First-principles data

- LaLuO₃ (P3m1, No. 156), (11-20) facet, 7.5 Å thick: PBE+D3(BJ) ionization potential 4.18 eV